Simulation summary

A surface Al atom (bonded to 3 O, and to C of the adsorbate; level with the adsorbate-free surface's top heavy atom) beside intact adsorbed InMe3 on Al₂O₃ (amorphous, bare surface) (surface concentration Γ = 0.90 nm⁻²) was studied in HSE06 ΔSCF on r2SCAN+rVV10 geometries (remark: its lab check passed, but had no case like this; one small patch, and a learned potential made the glass; partly dissociated, with a bond stretched by over 18%; at best metastable, as a reacted form is lower), where its core-level Al 2p3/2 binding-energy shift (relative to the substrate's own line) equals -1.23 eV.